Formula & Case & Method & Remark & Result \\
\hline
the gas-phase dissociative electron attachment e⁻ + HCOOMe → CH2OCHO + H⁻ & parent molecule: methyl formate & r²SCAN-D4//ωB97X-D3(BJ) & not checked against measurements & E$_{th}$ (thermochemical, 0 K) 3.30 eV \\
amorphous InGaZnO$_{4}$ & O atom (bonded to 1 In and 2 Ga; 2.97 Å from the defect) (the higher in coupling of 2 such) at an O vacancy holding one H (charge +1; as H on metal; the missing O was bonded to 2 In and 1 Ga; nearest metals Ga at 1.8 Å, In at 2.2 Å, In at 3.0 Å, Ga at 3.7 Å and Ga at 3.7 Å) & LAK on r²SCAN geometries & such values missed their lab check; a learned potential made the glass & ¹⁷O C_Q 5.80 MHz \\
an O vacancy near the interface of monoclinic HfO2(001) on amorphous SiO2 & 3.5 Å into the amorphous SiO2 from interface 2, at a site bonded to 2 Si, Fermi level at the VBM of monoclinic HfO2, against O2 molecules & HISS & one site in one model; not checked against measurements & formation energy of the defect with charge q = +1 3.65 eV; formation energy of the defect with charge q = 0 5.32 eV \\
breaking in water of the silicon–oxygen bond of Si(OH)$_{2}$F-OSiH$_{3}$, a cluster mimicking SiO$_{2}$, by NH$_{2}$OH binding through its own oxygen & explicit solvation by 3 further H2O, 1 mol dm⁻³ etchant, by an associative mechanism & LC-ωPBE-D3(BJ)/SMD//B3LYP-D4 & this method missed its lab check; the change with temperature is unreliable & log10 of the reaction rate per bond in 1/s from the Eyring equation at 80 °C with 1 M etchant -0.7 \\